* AgCl (P63/mmc): DFT (r2SCAN) mass density 5.56 g/cc, energy above the lowest-energy combination of other phases -47 meV/atom, cohesive energy of the solid 2.72 eV atom⁻¹; vs measured: AgCl (Fm-3m): cohesive energy = 127 kcal/mol; AgCl (face centered cubic, Fm-3m): density = 5.56 g/cm³
* La$_{4}$RhH$_{12}$ (Im$\bar{3}$m): DFT (r2SCAN) heat of formation -0.5 eV atom⁻¹